bare TiN(100) versus amorphous SiO2 with 4.1 OH per nm², initial uptake of bis(ethylbenzene)molybdenum after the inhibitor acetic acid (100 Pa; a full layer wherever it stays), precursor at 10 Pa
functional: transition-state theory on optB88-vdW//r²SCAN+rVV10 (no better than guessing on published processes)
remark: r2SCAN+rVV10 missed its lab check on sticking probabilities; first steps on ideal surfaces, not a film's selectivity; one patch of a glass that a learned potential made; the slab has a lower form; this approach missed its lab check on selectivity; uptake on SiO2 is rough; uptake on TiN(100) is rough
log₁₀ of the uptake selectivity ratio, TiN(100) over SiO2, at 150 °C: -20.3